We ran HSE06 hybrid DFT on ordered Cd0.5Zn0.5SnAs2(001) surface in I-4, tetragonal (a half-occupied layer of As termination above CdSn, from the bulk band edges) and found that its EA is 4.7 eV.
When the (001) surface of YScN2 in P4/mmm (ending in ScN over YN, from the bulk band edges) is calculated with r2SCAN meta-GGA, the EA is 3.9 eV.
We ran HSE06 hybrid DFT on NbO2(100) surface in I41/a, tetragonal (O termination above O and Nb, from the bulk band edges) and found that its EA is 4.3 eV.
When the (110) surface of Ag8SnSe6 in Pmn21 (ending in Se over Ag, Ag and Ag, from the bulk band edges) is calculated with r2SCAN meta-GGA, the EA is 5.2 eV.
When Bi2Se3(100) surface in C2/m, monoclinic (Se termination above Bi and Se, from the bulk band edges) is calculated with r²SCAN+rVV10, the EA is 5.0 eV.
We ran r²SCAN+rVV10 on SeO2(100) surface in P42/mbc, tetragonal (O termination above SeO2, from the bulk band edges) and found that its EA is 4.5 eV.
We ran HSE06 hybrid DFT on Ag3AsS4(110) surface in Pmn21, orthorhombic (Ag termination above S, from the bulk band edges) and found that its EA is 4.5 eV.
When LiBH4·H2O(010) surface in P21/c, monoclinic (2 H termination above O, from the bulk band edges) is calculated with HSE06 hybrid DFT, the EA is 0.2 eV.
When scheelite-type HfSiO4(101) surface (HfO termination above O, from the bulk band edges) is calculated with HSE06 hybrid DFT, the EA is 0.7 eV.
We ran HSE06 hybrid DFT on C18H12F4MnN2O6(10-1) surface in P-1, triclinic (H (out of CH) termination above HO2F (out of CH2O2F), F (out of CNF), C and 2 C, from the bulk band edges) and found that its EA is 3.6 eV.
When ZrS3(101) surface in P21/m, monoclinic (S termination above ZrS, S and S, from the bulk band edges) is calculated with r²SCAN+rVV10, the EA is 4.6 eV.
When the (010) surface of Ag2FeGeSe4 in Pmn21 (ending in Ag2Se2 over FeGeSe, from the bulk band edges) is calculated with HSE06 hybrid DFT, the EA is 4.4 eV.
We ran HSE06 hybrid DFT on Ba2CaWO6(110) surface in I4/m, tetragonal (O termination above 2 Ba, from the bulk band edges) and found that its EA is 0.8 eV.
When UH8C14O6(11-1) surface in C2/m, monoclinic (H (out of H2C2) termination above O, H, C, HC2 (out of H2C2) and C, from the bulk band edges) is calculated with r²SCAN+rVV10, the EA is 5.1 eV.
When Mg2RuH6(331) surface in Fm-3m, cubic (2 H (out of MgH3) termination above MgH (out of MgH3) and Ru, from the bulk band edges) is calculated with r2SCAN meta-GGA, the EA is 2.7 eV.
When the (0001) surface of Cs2CeCl6 in P-3m1 (ending in Cs over 3 Cl, from the bulk band edges) is calculated with HSE06 hybrid DFT, the EA is 4.6 eV.